## ordered PbS<sub>0.75</sub>Se<sub>0.75</sub>Te<sub>0.5</sub> in P3m1
MVS results
calculated band-gap energy: 0.00 eV

## CaRuNiGa<sub>2</sub> in I-4m2
AM05 results
DOS near E<sub>F</sub> (about ±0.2 eV): 0.346 states/eV per atom

## ordered Sc<sub>0.75</sub>Al<sub>0.25</sub>N in I4/mmm
r2SCAN results
calculated minimum direct energy gap: 0.768 eV

## Mg<sub>3</sub>ScS<sub>4</sub> in Cmmm
vdW-DF-C09 results
DOS near E<sub>F</sub> (about ±0.2 eV): 0.346 states/eV per atom

## Al2GeTe in I-42d, +1.5% shear strain between [100] and [001]
HSE06 results
calculated minimum direct energy gap: 1.611 eV

## Sc<sub>3</sub>Rh<sub>2</sub>Ag in P4/mmm
r2SCAN results
Drude plasma energy ħω_p averaged over directions: 4.693 eV
free-carrier plasma energy in the ab plane: 4.391 eV
free-carrier plasma energy in the c direction: 5.246 eV
direction-averaged ρλ: 13.01 10⁻¹⁶ Ω m²
ρ<sub>0λ</sub> within the basal plane: 14.29 10⁻¹⁶ Ω m²
ρ<sub>0λ</sub> along c: 11.04 10⁻¹⁶ Ω m²

## PtAu<sub>3</sub> in C2/m
HSE06 results
enthalpy of formation: 0.01 eV per atom

## ordered SnS<sub>0.5</sub>Se<sub>0.5</sub> in I4<sub>1</sub>/amd, on the lattice of Pb2SSe
BEEF-vdW results
remark: without LO-TO splitting
maximum zone-center phonon frequency (no LO-TO splitting): 138 cm⁻¹

## MgAl2Se4 in I-42m
r²SCAN+D3(BJ) results
remark: doubtful: it includes the strain energy of another functional's geometry
enthalpy of formation: -1.14 eV per atom

## CdMn<sub>2</sub>ZrO<sub>6</sub> in R3
PBEsol results
C44: 49.47 GPa
largest atomic spin magnetic moment: 3.776 Bohr magnetons
Poisson's ratio (Hill): 0.344
longitudinal sound speed in the polycrystalline material: 6.206 km/s
speed of sound (shear waves, polycrystal): 3.026 km/s
Debye temperature from elastic wave velocities: 453.0 K

## Fe<sub>2</sub>CuAl<sub>3</sub> in P4/mmm, +0.75% uniaxial strain along [110]
r2SCAN results
remark: doubtful: the cells may be in different spin or electronic states, so their differences needn't come from the stated change
magnetization M: 0.62 μB/atom

## ordered Mg<sub>0.25</sub>Cd<sub>0.5</sub>Hg<sub>0.25</sub>Te in P-42m, at 3 GPa
r²SCAN+D3(BJ) results
average volume per atom: 32.2 Å^3/atom